Computed values

Compound & Space group & System & Theory & Remark & Result \\
\hline
AlLiK₂P₂ & Ibam, #72 & Ba_K & r²SCAN with HSE06 band edges & further charges may be stable & unpaired electrons (charge +1) 0.00; unpaired electrons (charge 0) 1 \\
MgCu₂O₄ & I4₁/a, #88 & F_O & r²SCAN with HSE06 band edges & further charges may be stable & unpaired electrons (charge +1) 0.00; unpaired electrons (charge 0) 1 \\
Mg2Ge3O8 & C2/m & Ge vacancy, site 2a at 0 0 0 & HSE & - & transition level above valence band (-3/-4) 3.17 eV; transition level below conduction band (-3/-4) 2.14 eV \\
Sn₂MgO₅ & Cmcm, #63 & Li_Mg, optimal growth conditions for forming the defect & r²SCAN with HSE06 band edges & further charges may be stable & formation energy with Fermi level at valence band top (charge +1) 0.71 eV; formation energy with Fermi level at valence band top (charge 0) 1.64 eV; formation energy with Fermi level at valence band top (charge -1) 3.25 eV \\
Sc6As2S & C2/m & (001) surface, ending in As over Sc & r²SCAN & - & work function 3.27 eV \\
Zn₄P₆N₁₂Te(110) slab & I-43m, #217 & a half-occupied layer of P termination above 2 N & r²SCAN & - & outer atoms move out from slab middle (P) 0.04 Å \\
Zr₆Fe₀.₂₅Pt₀.₇₅Sb₂ & P-62m, #189 & substitutionally disordered alloy & r²SCAN & - & mixing energy 0.9 meV/atom; interaction parameter 0.043 eV per shared site; net spin moment 0.00 μB/atom; density 8.04 g/cm³; volume above Vegard's law -0.3 % \\
ordered Cd₀.₂₅Zn₀.₇₅Te & P-43m, #215 & Li_Zn, optimal growth conditions for forming the defect & r²SCAN+rVV10 with HSE06 band edges & - & formation energy with Fermi level in mid gap -0.09 eV \\
Al2SbAs & I-42d & As vacancy & HSE & further charges may be stable & transition level above valence band (+1/-1) 0.84 eV; transition level below conduction band (+1/-1) 0.99 eV \\
WTeO₆(01-12) slab & R-3, #148 & a half-occupied layer of O termination above 2 O and WTe & r²SCAN & - & surface energy 0.99 J/m2 \\
Mg2VRh5B2 & P4/mbm & (310) surface, ending in Mg over B and, on the other side, ending in Mg over V2Rh2B2 & r²SCAN & - & mean surface energy 2.19 J/m²; mean tensile surface stress averaged over directions 0.6 N/m \\
wurtzite ZnO & P63mc & Ag on Zn's site next to Cl on O's site & r²SCAN & - & lowest energy found relative to the nearest pair (charge 0, 3.23 Å apart) 0.34 eV; lowest energy found relative to the nearest pair (charge 0, 3.79 Å apart) 0.43 eV; lowest energy found relative to the nearest pair (charge 0, 4.57 Å apart) 0.44 eV \\
rutile SnO₂ & - & Zn_Sn-Zn_Sn associate & PBE0 & the host may rearrange around Zn_Sn–Zn_Sn(-1) & binding energy (positive if they attract) (Zn_Sn(-1) + Zn_Sn(0) → Zn_Sn–Zn_Sn(-1)) 1.66 eV \\
SrGe₇P₁₂(11-20) slab & R-3, #148 & P termination above P and SrGe, from the bulk band edges & HSE & - & electron affinity 3.75 eV \\
AgBaSeF & P4/nmm, #129 & Ba_Ag & r²SCAN with HSE06 band edges & further charges may be stable & transition level above valence band (+1/-1) 2.22 eV; transition level below conduction band (+1/-1) 0.05 eV \\
cristobalite-type BPO₄ & I-4, #82 & Cl_O & r²SCAN with HSE06 band edges & - & zero phonon line (hole capture at charge -1) 5.27 eV; relaxation energy (hole capture at charge -1) 1.42 eV; mean phonon energy (hole capture at charge -1) 96 meV; classical barrier to nonradiative capture (hole capture at charge -1) 2.61 eV; emission peak if radiative (hole capture at charge -1) 3.85 eV; emission width at 300 K (hole capture at charge -1) 0.89 eV \\
BeCd₄S₅ & I-4, #82 & vanadium incorporated on the Cd sublattice & r²SCAN with HSE06 band edges & - & transition level above valence band (+2/+1) 0.22 eV; transition level below conduction band (+2/+1) 2.37 eV; transition level above valence band (+1/0) 1.89 eV; transition level below conduction band (+1/0) 0.70 eV \\
Rh₂S₃(010) slab & Pbcn, #60 & S termination above 2 S & r²SCAN & - & outer atoms move out from slab middle (S) -0.06 Å \\
ZnMgSrF₆ & P-31c, #163 & V_Sr & r²SCAN with HSE06 band edges & further charges may be stable & unpaired electrons (charge -1) 1; unpaired electrons (charge -2) 0.00 \\
Ni₃Si₀.₂₅Ga₀.₇₅ & Pm-3m, #221 & substitutionally disordered alloy & r²SCAN & - & mixing energy 1.3 meV/atom; interaction parameter 0.029 eV per shared site; net spin moment 0.20 μB/atom; density 8.96 g/cm³; volume above Vegard's law 0.0 % \\
2H-AlN & - & Nᵢ & HSE & shallow levels aren't counted & highest stable charge 3 e; lowest stable charge -3 e \\
NbₓV₁₋ₓSi₂ (x = 0.5) & P6₂22, #180 & substitutionally disordered alloy & r²SCAN & - & volume 13.6 Å³/atom \\
PdFe₂MgO₆ & R3, #146 & V_O migration, ion charge: -2, path: the easiest that leads in all three directions & r²SCAN+U on a learned potential's paths & - & migration barrier in all three directions 1.39 eV \\
Au₄AgBa₂Sb₃(100) slab & P-4m2, #115 & BaAu₂Sb₂ termination above BaAgAu₂Sb & r²SCAN+rVV10 & - & work function 3.96 eV \\
hexagonal BN & - & Ba_B & r²SCAN+rVV10 with HSE06 band edges & - & unpaired electrons (charge +1) 2; unpaired electrons (charge 0) 1; unpaired electrons (charge -1) 0.00 \\
ordered CuIn₀.₅Al₀.₅Se₀.₅S₁.₅(100) slab & P1, #1 & Cu termination above S, from the bulk band edges & r²SCAN & - & ionization potential 5.36 eV \\
Ga₂MgF₆(31-1) slab & C2/c, #15 & a half-occupied layer of F termination above F, a half-occupied layer of F and F, from the bulk band edges & HSE & - & electron affinity 3.48 eV \\
Ba10Al3Ge7 & P63/mcm & (0001) surface, ending in half a plane of Ba over 3 Ba & r²SCAN & - & tensile surface stress averaged over directions 0.4 N/m \\
ZnB₂C₈N₈ & P-3m1, #164 & - & HSE & - & calculated layer band gap 6.87 eV \\
orthorhombic AlYO₃(110) slab & - & O termination above a half-occupied layer of O and Y & r²SCAN & - & surface energy 1.97 J/m2 \\
simple cubic BiBaO₃(210) slab & - & O (out of BiO₂) termination above BaO & r²SCAN & - & work function 5.15 eV \\
Li₆NBr₃ & Ibca, #73 & C_N, 8a site, fractional coordinates 0, 0, 0, growth limit where the defect forms most readily & r²SCAN with HSE06 band edges & - & formation energy with Fermi level in mid gap 2.34 eV \\